| Formula | System | Method | Remark | Result |
|---|---|---|---|---|
| clean (-111)-oriented monoclinic HfO2 surface | N atom (bonded to 3 Si, and to Hf of the surface) of intact adsorbed trisilylamine, coverage 0.76 × 10¹⁴ cm⁻² | r2SCAN on r2SCAN+rVV10 geometries | at best metastable, as a reacted form is lower | initial-state Bader charge of N (no core hole) -2.26 e; Bader charge on N in the core-hole state, including the charge of the hole -1.73 e; gain in QTAIM electron population of the adsorbate due to the core hole (exaggerates the charge transfer) 0.24 |
| Zn vacancy near the interface of amorphous HfO2 on amorphous InGaZn4O7 | 2.2 Å into the a-InGaZn4O7 from interface 1 | r2SCAN | one site in one model; the glass itself may hold the carrier; the defect moves or rebonds away from this site; includes a wider rearrangement of the stack; the same calculation in HSE06 missed its lab check | ε(+1/-2) − E_VBM, a-InGaZn4O7 0.51 eV |
| isolated Co adatom on Ru(0001) with 25% Pt in the top layer | - | RPBE | the same calculation in r2SCAN+rVV10 missed its lab check on metal adatoms; the added element's arrangement is assumed | adatom binding energy relative to the free atom (negative = bound) -3.462 eV |
| zinc-blende GaAs | gallium-site titanium, charge 0, spin 1/2, about D2d symmetry, nucleus: Ga with 4 As at 2.45 to 2.46 Å, 4.01 Å from the atom with the most spin, mean of 4 alike | HSE06 | - | spin density integrated over the atom's Voronoi cell -0.002 electrons; p-projected spin magnetization within the atom's PAW sphere -0.001 electrons; d-projected spin magnetization within the atom's PAW sphere -0.001 electrons |